- hexagonal CaInSn (P63/mmc): DFT (r2SCAN) (remark: without LO-TO splitting) top zone-centre optical mode 228 1/cm
- cubic NbRuCoGa (F-43m): WC total magnetic moment per atom 0.25 μ_B/atom
- triclinic Nb3VAu2 (P1): DFT (r2SCAN) atomic volume 16.9 Å^3/atom
- rhombohedral RuCoO3 (R-3): DFT (r2SCAN) (remark: doubtful) total magnetic moment per atom 0.20 μ_B/atom
- monoclinic PdNb2O6 (C2/m): DFT (r2SCAN) E_f -2.25 eV atom⁻¹
- monoclinic C7H4Br2O (P21/m): HSE06+D3(BJ) calculated min. direct gap 3.044 eV, mh* (harmonic average over directions) 1.295 m_e
- triclinic C24H12Br6 (P-1): DD-RSH-CAM calculated min. direct gap 2.773 eV
- IrPbTe4 (P2/m): OFR2 density of states within about 0.2 eV of the Fermi energy 0.457 states/eV per atom
- orthorhombic Y3Ni4As4 (Immm): HSEsol density of states within about 0.4 eV of the Fermi energy 0.328 states/eV per atom
- tetragonal La2CuIrAs2O2 (P-4m2), -4.5% equibiaxial strain in (001), other strain components zero: DFT (r2SCAN) density of states within about 0.2 eV of the Fermi energy 0.439 states/eV per atom, energy difference ΔE with respect to the unstrained lattice 61.19 meV/atom, average in-plane normal stress (+ tensile, − compressive) -12.91 GPa
- trigonal Pb5SnSe6 (P-3m1), +3% (11-20) biaxial strain: LAK calculated Eg 0.59 eV
- Ti3Mo5 (P4/mmm): DFT (PBEsol) density of states within about 0.2 eV of the Fermi energy 1.038 states/eV per atom, GH 65.69 GPa, Young's modulus (Voigt–Reuss–Hill average) 177.9 GPa, c11 356.9 GPa, c12 124.0 GPa, c13 138.1 GPa
- monoclinic KLaTi2O6 (C2/m): DFT (r2SCAN) (remark: doubtful) mh* (harmonic average over directions) 1.481 m_e
- WRu4NiAl2 (R-3m): PBEsol+DMFT largest screened d-shell local moment in the paramagnetic phase 0.231 μ_B, largest instantaneous d-shell magnetic moment 1.469 μ_B, quasiparticle mass enhancement 1/Z 1.348
- rhombohedral In5AsSb4 (R-3m), at 4 gigapascals: DFT (r2SCAN) atomic volume 25.6 Å^3/atom
- C4H7BrINS2 (Cc), at 6 GPa: rVV10 (remark: doubtful: the cell isn't fully relaxed) calculated Eg 2.21 eV